First-principles data

Cu2GeTe3(010) in Imm2, film thickness 12.6 Å by HSE06 hybrid DFT -> near-Fermi-level density of states (DOS, window half-width ≈ 0.2 eV) 0.064 states/eV per atom
SrHfIr2Al(100) in I-4m2, film thickness 4.2 Å by DFT (PBEsol) -> near-Fermi-level density of states (DOS, window half-width ≈ 0.2 eV) 0.805 states/eV per atom
MgHfZn, (100) thin film, thickness: approx. 8 Å by v2-sregTM -> near-Fermi-level density of states (DOS, window half-width ≈ 0.2 eV) 0.702 states/eV per atom
RuRh3, (100) thin film, thickness: approx. 8 Å by r2SCAN meta-GGA -> near-Fermi-level density of states (DOS, window half-width ≈ 0.2 eV) 1.640 states/eV per atom
PdAu8(110) in I4/mmm, film thickness 12.2 Å by WC (remark: doubtful) -> near-Fermi-level density of states (DOS, window half-width ≈ 0.2 eV) 0.269 states/eV per atom
RuRh2Pt6 in C2/m, (001) surface, 7.8 Å film by DFT (PBEsol) -> near-Fermi-level density of states (DOS, window half-width ≈ 0.2 eV) 1.764 states/eV per atom
InSe, (001) film, about 9 Å thick, with Ga for the outermost In by rMS-RPBEl -> near-Fermi-level density of states (DOS, window half-width ≈ 0.2 eV) 0.388 states/eV per atom
Ru3Pt2Ag(010) in Cm, film thickness 4.1 Å by r2SCAN meta-GGA -> near-Fermi-level density of states (DOS, window half-width ≈ 0.2 eV) 1.424 states/eV per atom
RhAuGa3(110) in C2/m, film thickness 4.4 Å by DFT (PBEsol) -> near-Fermi-level density of states (DOS, window half-width ≈ 0.2 eV) 0.370 states/eV per atom
Ti2N(10-11) in P-31m, film thickness 12.9 Å by r2SCAN meta-GGA -> near-Fermi-level density of states (DOS, window half-width ≈ 0.2 eV) 0.810 states/eV per atom
ScTiN in Pnma, (100) surface, 8.0 Å film by r2SCAN meta-GGA (remark: doubtful: the cells may differ in a second way, such as a distortion that only some of them made, so their differences needn't come from the stated change) -> near-Fermi-level density of states (DOS, window half-width ≈ 0.2 eV) 0.847 states/eV per atom
NiAuSnSb, (11-20) thin film, around 10 Å in thickness, indices relative to the ordered structure's axes by SG4 -> near-Fermi-level density of states (DOS, window half-width ≈ 0.2 eV) 0.530 states/eV per atom
Ta3MoGa2C2(11-20) in P3m1, film thickness 6.2 Å by DFT (PBEsol) -> near-Fermi-level density of states (DOS, window half-width ≈ 0.2 eV) 0.614 states/eV per atom
BaCoSi2(100) in Pmmn, film thickness 9.7 Å by vdW-DF3-opt1 -> near-Fermi-level density of states (DOS, window half-width ≈ 0.2 eV) 0.819 states/eV per atom
Ca2Rh6B(111) in Fm-3m, film thickness 18.7 Å by DFT (PBEsol) -> near-Fermi-level density of states (DOS, window half-width ≈ 0.2 eV) 0.766 states/eV per atom
Ni5Cu4(001) in I4/mmm, film thickness 5.2 Å by HSE06 hybrid DFT (remark: doubtful: the cells may be in different spin or electronic states, so their differences needn't come from the stated change) -> near-Fermi-level density of states (DOS, window half-width ≈ 0.2 eV) 0.251 states/eV per atom, near-EF spin polarization 22.86 %, largest on-site spin moment 0.988 μ_B
TaTi2SiC4 in P3m1, (11-20) surface, 6.5 Å film by HSE06 hybrid DFT -> near-Fermi-level density of states (DOS, window half-width ≈ 0.2 eV) 0.208 states/eV per atom
Ni5Al3(100) in Pbam, film thickness 7.4 Å by r2SCAN meta-GGA -> near-Fermi-level density of states (DOS, window half-width ≈ 0.2 eV) 0.569 states/eV per atom
CuSn2, (001) thin film, thickness of about 12 Å, with substitution of the outermost Sn by Al by r2SCAN meta-GGA (remark: doubtful) -> near-Fermi-level density of states (DOS, window half-width ≈ 0.2 eV) 0.439 states/eV per atom
YHg3(0001) in P6_3/mmc, film thickness 9.7 Å by TM (remark: doubtful) -> near-Fermi-level density of states (DOS, window half-width ≈ 0.2 eV) 0.774 states/eV per atom
HfZrO(11-20) in P3m1, film thickness 6.5 Å by vdW-DF2 -> near-Fermi-level density of states (DOS, window half-width ≈ 0.2 eV) 0.877 states/eV per atom
Nb4VSn2 in R-3m by DFT (PBEsol) -> near-Fermi-level density of states (DOS, window half-width ≈ 0.2 eV) 0.751 states/eV per atom, near-EF spin polarization 29.60 %, Hill shear modulus 67.05 GPa, Hill-averaged Young's modulus 176.0 GPa, C11 255.9 GPa, C12 126.7 GPa
SrHgPb in P6_3mc by HSE06 hybrid DFT (remark: doubtful) -> near-Fermi-level density of states (DOS, window half-width ≈ 0.2 eV) 0.174 states/eV per atom
Ru2Co3Ni2(010) in Cm, film thickness 3.6 Å by DFT (PBEsol) -> near-Fermi-level density of states (DOS, window half-width ≈ 0.2 eV) 1.789 states/eV per atom, near-EF spin polarization -13.92 %, largest on-site spin moment 1.568 μ_B